Within revPBE, trigonal Ga₂AlN₂As (space group P3m1) is found to have a DOS within ~0.2 eV of E_F of 0.144 states/eV per atom.

Within PET-MAD-S 1.6 (machine-learned potential), Ti (space group Fm-3m) is found to have a ΔE vs. HCP of 63.70 meV per atom.

hexagonal TaNbN₂ (space group P6̄m2) (+2% uniaxial strain along [0001]) was studied in GGA-PBE, where its average lateral strain equals -0.326 %.

Within LDA, B3 beryllium sulfide (-0.75% uniaxial strain along [001]) is found to have a computed bandgap of 2.7 eV. As measured, unstrained BeS (F-43m) has a band gap of 5.5 eV.

rhombohedral InScB₂S₆ (space group R3̄) was studied in GGA-PBEsol, where its mean atomic volume equals 19 Å³/atom.

orthorhombic Cu₂ZnPbS₄ (space group Pmn2₁) was studied in GGA-PBE, where its DOS within ~0.4 eV of E_F equals 0.424 states/eV per atom.

Sr2Cl2BrI (space group R3m) was studied in GGA-PBE, where its mean atomic volume equals 36 Å³/atom.

Within SevenNet-l3i5 (machine-learned potential), LiMgAs (space group F-43m) is found to have a mean atomic volume of 20 Å³/atom.

trigonal Cd₆S₄SeTe (space group P3m1) was studied in GGA-PBEsol, where its mean atomic volume equals 27 Å³/atom.

CaF2-type nickel disilicide (-1% uniaxial strain along [111]) was studied in PET-OMAD-S (machine-learned potential) (remark: without LO-TO splitting), where its highest Γ-point phonon frequency equals 326 cm^-1.

Within GGA-PBEsol, Fe2GaN (space group P21) (+3% biaxial strain in the (010) plane) is found to have a computed bandgap of 0.0 eV.

tetragonal LaBiAl₂O₆ (space group I4̄2m) was studied in WC (remark: doubtful: it includes the strain energy of another functional's geometry), where its ΔE_f equals -2.8 eV/atom.

Within MACE-MPA-0 (machine-learned potential), monoclinic Zn₂Sn₃O₈ (space group C2/m) is found to have a mean atomic volume of 13 Å³/atom.

tetragonal Ge₂SiN₄ (space group I4̄2d) was studied in GGA-PBEsol, where its mean atomic volume equals 11 Å³/atom.

Within GGA-PBEsol, rhombohedral Pb₄PtO₆ (space group R3̄c) (remark: doubtful) is found to have an orientationally averaged effective hole mass (harmonic average) of 0.828 m0.

Within LDA, orthorhombic AlB₃N₄ (space group Imm2) (remark: doubtful: it includes the strain energy of another functional's geometry) is found to have a ΔE_f of -1.3 eV/atom.

Within GGA-PBEsol, monoclinic Pb₄GeSn₃ (space group P2) (+2% uniaxial strain along [001]) is found to have a computed bandgap of 0.0 eV.

Within GGA-PBEsol, rhombohedral MgZrBi₂ (space group R3̄m) is found to have a length of lattice vector a of 4.127 Å, a cell length c of 21.77 Å, a D_calc of 8.277 g/cc and an average nearest-neighbor distance of 2.990 Å.

Within GGA-PBE, rhombohedral MoVC₂ (space group R3̄m) is found to have a DOS within ~0.2 eV of E_F of 0.556 states/eV per atom and an average band velocity magnitude at E_F of 5.177 10⁵ m/s.

monoclinic Co₃Ni₃Sn₄S₄ (space group Cm) (-1.6% biaxial strain in the (001) plane) was studied in r²SCAN, where its DOS within ~0.4 eV of E_F equals 0.554 states/eV per atom.

PtNiTe2 (space group R3m) (+2.25% biaxial strain in the (0001) plane) was studied in optB88-vdW, where its computed bandgap equals 0.0 eV.

orthorhombic Fe₂CoNi₃B₆ (space group Amm2) (-2.25% biaxial strain in the (010) plane, other dimensions held) was studied in revTPSS, where its net magnetization equals 0.2 μB/atom.

chalcopyrite AgAlSe2 (space group I-42d) was studied in PET-OMAD-S (machine-learned potential), where its Voigt–Reuss–Hill shear modulus equals 13.85 GPa, its modulus of elasticity (Hill average) equals 38.55 GPa, its C11 equals 74.81 GPa, its C12 equals 54.96 GPa, its C13 equals 51.35 GPa and its C33 equals 69.15 GPa.

Within GGA-PBE, SbNbS4 (space group Cmmm) is found to have a mean atomic volume of 24 Å³/atom.